DFT results

Q: What does PBEsol give for Ag2AuTe2 (space group C2/m) (-2.4% biaxial strain in the (010) plane)?
A: The reflectance at 589 nm is 57.64 %, the refractive index at 589 nm is 2.699, the extinction coefficient at 589 nm is 3.436, the refractive index at 193 nm is 1.185 and the extinction coefficient at 193 nm is 1.820.

Q: What does PBEsol give for V2WC (space group Cmcm) (remark: doubtful: two programs disagree under PBEsol)?
A: The reflectance at 589 nm is 54.55 %, the refractive index at 589 nm is 3.595, the extinction coefficient at 589 nm is 3.244 and the extinction coefficient at 193 nm is 2.391.

Task: estimate the PBEsol result for NiPdTi2Si4 (space group Pm).
Answer: reflectance at 589 nm 53.21 %, refractive index at 589 nm 3.696, extinction coefficient at 589 nm 3.089, refractive index at 193 nm 1.513 and extinction coefficient at 193 nm 2.604

Q: What does WC give for Ti3Fe4Ga (space group P4/mmm)?
A: The reflectance at 589 nm is 57.14 %, the refractive index at 589 nm is 4.229, the extinction coefficient at 589 nm is 3.483, the refractive index at 193 nm is 1.093 and the extinction coefficient at 193 nm is 2.065.

Task: estimate the rev-vdW-DF2 result for InNbS3 (space group P21/m).
Answer: reflectance at 589 nm 43.02 %, refractive index at 589 nm 3.921, extinction coefficient at 589 nm 1.818, refractive index at 193 nm 1.271 and extinction coefficient at 193 nm 2.305

Task: estimate the PBEsol result for Al5AgTi4 (space group P4/mmm) (+2.4% uniaxial strain along [001]).
Answer: reflectance at 589 nm 52.03 %, refractive index at 589 nm 3.288, extinction coefficient at 589 nm 3.005, refractive index at 193 nm 1.222 and extinction coefficient at 193 nm 2.586

Q: What does r2SCAN give for RuTa (space group P4/mmm) (-1% biaxial strain in the (100) plane)?
A: The reflectance at 589 nm is 48.74 %, the refractive index at 589 nm is 3.888, the extinction coefficient at 589 nm is 2.539, the refractive index at 193 nm is 1.604 and the extinction coefficient at 193 nm is 3.366.

Task: estimate the r2SCAN result for Pd4YCaSi2P2 (space group P4mm) (+3% uniaxial strain along [110]).
Answer: reflectance at 589 nm 44.22 %, refractive index at 589 nm 2.445, refractive index at 193 nm 1.907 and extinction coefficient at 193 nm 1.671

Q: What does PBEsol give for Al2In2NAs3 (space group P3m1) (on the lattice of In2Ga2NAs3)?
A: The reflectance at 589 nm is 33.27 %, the refractive index at 589 nm is 3.652, the extinction coefficient at 589 nm is 0.498, the refractive index at 193 nm is 1.313 and the extinction coefficient at 193 nm is 2.426.

Q: What does PBEsol give for chalcopyrite CuInS2 (space group I-42d) (+3% uniaxial strain along [100])?
A: The reflectance at 589 nm is 29.47 %, the refractive index at 589 nm is 2.943, the extinction coefficient at 589 nm is 1.070, the refractive index at 193 nm is 2.125 and the extinction coefficient at 193 nm is 1.823.
Experimentally, unstrained CuInS2 (chalcopyrite, I-42d) has a refractive index of 2.6.

Q: What does PBEsol give for FeY2C (space group Immm) (no spin)?
A: The reflectance at 589 nm is 45.65 %, the refractive index at 589 nm is 1.981, the extinction coefficient at 589 nm is 2.386, the refractive index at 193 nm is 1.369 and the extinction coefficient at 193 nm is 1.431.

Task: estimate the r2SCAN result for Al6CuNiIr2 (space group Amm2).
Answer: reflectance at 589 nm 42.31 %, refractive index at 589 nm 3.038, extinction coefficient at 589 nm 2.181, refractive index at 193 nm 1.929 and extinction coefficient at 193 nm 2.384

Q: What does mBEEF give for AgGaTe2 (space group P-4m2)?
A: The reflectance at 589 nm is 26.63 %, the refractive index at 589 nm is 2.923, the extinction coefficient at 589 nm is 0.740, the refractive index at 193 nm is 1.614 and the extinction coefficient at 193 nm is 2.312.
When AgGaTe2 (chalcopyrite, I-42d) is measured, the refractive index is 3.3.

Q: What does PBEsol give for In6N2P3Sb (space group Pm)?
A: The reflectance at 589 nm is 31.49 %, the refractive index at 589 nm is 3.243, the extinction coefficient at 589 nm is 0.966, the refractive index at 193 nm is 1.333 and the extinction coefficient at 193 nm is 2.385.

Task: estimate the r2SCAN result for Cu2MgCaSb2 (space group P-3m1).
Answer: reflectance at 589 nm 48.21 %, refractive index at 589 nm 4.807, extinction coefficient at 589 nm 1.845, refractive index at 193 nm 1.259 and extinction coefficient at 193 nm 2.179

Task: estimate the PBEsol result for CuThPO (space group P4/nmm).
Answer: reflectance at 589 nm 43.35 %, refractive index at 589 nm 4.378, extinction coefficient at 589 nm 1.411, refractive index at 193 nm 2.541 and extinction coefficient at 193 nm 2.222

Q: What does mBEEF give for HfIn2CdO6 (space group P-6m2)?
A: The reflectance at 589 nm is 11.29 %, the refractive index at 589 nm is 2.001, the extinction coefficient at 589 nm is 0.130, the refractive index at 193 nm is 2.024 and the extinction coefficient at 193 nm is 0.704.

Task: estimate the MS-PBEl result for YO2 (space group I41/amd).
Answer: reflectance at 589 nm 50.91 %, refractive index at 589 nm 0.459, extinction coefficient at 589 nm 1.269, refractive index at 193 nm 1.994 and extinction coefficient at 193 nm 0.034

Q: What does SCAN0 give for In2Ba3O6 (space group I4/mmm) (-2.4% biaxial strain in the (001) plane, other dimensions held) (remark: doubtful)?
A: The reflectance at 589 nm is 10.03 %.

Task: estimate the PBEsol result for Ba3MoS6 (space group C2/m).
Answer: reflectance at 589 nm 28.23 %, refractive index at 589 nm 1.687, extinction coefficient at 589 nm 1.477, refractive index at 193 nm 1.722 and extinction coefficient at 193 nm 1.646

Task: estimate the PBEsol result for D022 InPd3 (+2.4% shear strain between [100] and [001]).
Answer: reflectance at 589 nm 62.96 %, refractive index at 589 nm 2.428, extinction coefficient at 589 nm 3.803, refractive index at 193 nm 1.449 and extinction coefficient at 193 nm 1.433

Q: What does r2SCAN give for Al3Co2 (space group I4/mmm)?
A: The reflectance at 589 nm is 46.05 %, the refractive index at 589 nm is 3.620, the extinction coefficient at 589 nm is 2.345, the refractive index at 193 nm is 1.446 and the extinction coefficient at 193 nm is 2.681.

Task: estimate the r2SCAN-L result for InCu2AgNi2 (space group P-6m2).
Answer: reflectance at 589 nm 57.45 %, refractive index at 589 nm 2.325, extinction coefficient at 589 nm 3.286, refractive index at 193 nm 1.172 and extinction coefficient at 193 nm 1.861

Q: What does PBEsol give for SnPtSr (space group P2_13)?
A: The reflectance at 589 nm is 57.74 %, the refractive index at 589 nm is 2.342, the extinction coefficient at 589 nm is 3.316, the refractive index at 193 nm is 1.284 and the extinction coefficient at 193 nm is 1.592.

Q: What does r2SCAN+rVV10 give for ordered Sn0.5Si0.5C3 (space group Amm2) (+2% uniaxial strain along [010], other dimensions held) (remark: doubtful: the k-mesh, or the interpolation on it, may be too coarse)?
A: The reflectance at 589 nm is 12.31 %, the refractive index at 589 nm is 1.469 and the extinction coefficient at 589 nm is 0.778.

Task: estimate the PBEsol result for Sr2HgGe (space group P4/mmm) (P4/mmm order with 33% unlike pairs) (remark: doubtful).
Answer: reflectance at 589 nm 59.73 %, refractive index at 589 nm 2.021, extinction coefficient at 589 nm 3.309 and extinction coefficient at 193 nm 1.373

Task: estimate the PBEsol result for Al4S4SeTe (space group C2/m) (on the lattice of Ga4S4SeTe).
Answer: reflectance at 589 nm 45.82 %, refractive index at 589 nm 3.700, extinction coefficient at 589 nm 2.286, refractive index at 193 nm 1.733 and extinction coefficient at 193 nm 2.299

Task: estimate the mBEEF result for GdPtPO (space group P4/nmm).
Answer: reflectance at 589 nm 15.58 %, refractive index at 589 nm 2.187, extinction coefficient at 589 nm 0.455, refractive index at 193 nm 2.274 and extinction coefficient at 193 nm 1.397

Q: What does PBEsol give for Pt5Pd2Fe (space group I4/mmm) (at 1.5 GPa)?
A: The reflectance at 589 nm is 74.25 %, the refractive index at 589 nm is 2.414, the extinction coefficient at 589 nm is 5.084, the refractive index at 193 nm is 1.242 and the extinction coefficient at 193 nm is 1.486.

Q: What does r2SCAN give for Al5Ni4Ti (space group P4/mmm) (+1% biaxial strain in the (001) plane)?
A: The reflectance at 589 nm is 50.02 %, the refractive index at 589 nm is 2.370, the extinction coefficient at 589 nm is 2.759, the refractive index at 193 nm is 1.714 and the extinction coefficient at 193 nm is 2.317.

Q: What does PBEsol give for AlMn4Ti (space group F-43m) (remark: doubtful: two programs disagree under PBEsol)?
A: The reflectance at 589 nm is 64.93 %, the extinction coefficient at 589 nm is 4.324 and the extinction coefficient at 193 nm is 1.951.

Q: What does PBEsol give for InAgSnCu (space group Pmm2) (remark: doubtful)?
A: The reflectance at 589 nm is 80.94 %, the refractive index at 589 nm is 1.582 and the refractive index at 193 nm is 0.657.